Ta2PbO6 (P4/mmm) (+1.5% uniaxial strain along [001]) was studied in DFT-PBEsol, where its atomic volume equals 13.9 A^3/atom.
PtSrH4 (Immm) was studied in DFT-PBEsol, where its atomic volume equals 11.8 A^3/atom.
PbNa2I4 (Cmmm) (+2.4% biaxial strain in the (001) plane) was studied in DFT-r2SCAN, where its unit-cell edge length a equals 9.359 Å, its cell length b equals 13.35 Å, its c-axis lattice parameter equals 4.544 Å, its theoretical density equals 4.453 g/cm3, its mean nearest-neighbour (NN) spacing equals 3.255 Å and its shortest bond length from Na to its first coordination sphere equals 3.262 Å.
Within LAK, InGaAlBSb4 (Pm) (remark: doubtful: it includes the strain energy of another functional's geometry) is found to have a formation energy from the elements of 0.05 eV atom⁻¹.
Within PET-OMat-S (machine-learned potential), InZrHf (P4/nmm) (remark: without LO-TO splitting) is found to have an ω_max(Γ) of 174 cm⁻¹.
Zn3SiAl (P6_3mc) was studied in PET-OMat-S (machine-learned potential) (remark: doubtful: it relaxed to a cell whose proportions differ from the given one's by over 8%), where its lowest q = 0 optical phonon frequency ν_opt (minus sign if imaginary) equals 11.60 cm⁻¹.
Within r2SCAN+rVV10, NbLaPb2O6 (I4/m) is found to have a calculated bandgap energy of 1.91 eV.
Within DFT-r2SCAN, SnSi3 (Cmcm) is found to have a unit-cell edge length a of 8.153 Å, a cell length b of 11.52 Å, a c-axis lattice parameter of 3.987 Å, a theoretical density of 3.600 g/cm3, a mean nearest-neighbour (NN) spacing of 2.440 Å and a shortest bond length from Sn to its first coordination sphere of 2.521 Å.
Within DFT-r2SCAN, BeCd4Te5 (Imm2) is found to have an average electron effective mass of 0.12 mₑ.
Al2In3As4Sb (Imm2) was studied in DFT-r2SCAN (remark: without LO-TO splitting), where its ω_max(Γ) equals 351 cm⁻¹.
Within DFT-PBEsol, Mg2La2Ag2Si3Ge (C2) is found to have a lowest q = 0 optical phonon frequency ν_opt (minus sign if imaginary) of 82.62 cm⁻¹.
InKRb2I4 (P2/m) was studied in DFT-HSE06, where its calculated bandgap energy equals 3.68 eV.